## zinc nickel oxide (ZnNiO2) [R-3m, No. 166]
hybrid DFT (HSE06) results
size of the largest magnetic moment inside any nickel atomic sphere: 1.70 Bohr magnetons
size of the largest magnetic moment inside any oxygen atomic sphere: 0.11 Bohr magnetons

## Rh-Pd-Zn compound RhPdZn6 [P4/mmm, No. 123]
DFT (r2SCAN) results
plasma frequency: 7.20 eV
square root of the mean-square Fermi velocity: 8.86 ×10⁵ m/s
λ × ρ0: 8.68 ×10⁻¹⁶ Ω m²
smallest intraband plasma frequency: 7.07 eV
ωp,max: 7.26 eV
resistivity–mean free path product along the best axis: 8.43 ×10⁻¹⁶ Ω m²

## RbCuSb2Se4·H2O [Pnma]
DFT (r2SCAN) results
calculated direct band gap with SOC: 0.38 eV

## calcium lanthanum telluride (CaLa6Te8) [Fm-3m, No. 225]
r2SCAN+rVV10 results
interband ε2 at 3 eV: 4.7
interband ε2 at 5 eV: 9.6